DFT results

r²SCAN predicts that Cs2ZnAlAs2I (I-4m2) has an incompressibility of 27 GPa. r²SCAN predicts that copper zinc selenide (CuZnSe2) (P3m1) has a smallest principal value of ħω_p of 0.45 eV, a second-highest principal plasma energy divided by the highest of 1, a planar-surface α_s of 63 %, a visible light transmission (VLT) at 10 nm film thickness of 90 %, a plasmonic figure of merit −ε′/ε″ at 633 nm of 0.00 and an optical reflectivity at a wavelength of 633 nm of 9 %. strained cells' levels (r2SCAN, without spin-orbit coupling) gives lead tin sulfide (PbSnS2) (P21/c) (temperature: 600, bands: hse06, carriers: electrons, doping: 19) a conduction-band deformation potential of 1.8 eV. r²SCAN predicts that Na2BaO (P4/nmm) has a formation enthalpy of -1.35 eV per atom. r²SCAN predicts that a (11-21)-oriented intermetallic Mg2Pd surface (P6222) has a surface energy σ of 0.93 J/m². r²SCAN predicts that ScNi2B2C (P4/mmm) has a mass per unit volume of 5.49 g/cm^3, an energy relative to the most stable decomposition products of 434 meV per atom, a cohesive energy of 5.66 eV per atom and a DOS(E_F) of 0.44 per eV per atom. r²SCAN gives BaTa2O6 (P4/mmm) a formation enthalpy of -3.23 eV per atom. Boltzmann equation in the hybrid HSE06 gives GaCrVO4F (C2/m) (temperature: 300) (remark: without scattering by spins) an orientationally averaged κ_ph at room temperature from the BTE with HSE06 force constants of 22.76 W/(m·K), a HSE06 lattice thermal conductivity along the least conductive direction at room temperature of 8.39 W/(m·K) and a ratio of the largest to the smallest principal lattice thermal conductivity at room temperature calculated with the HSE06 hybrid functional of 5.1.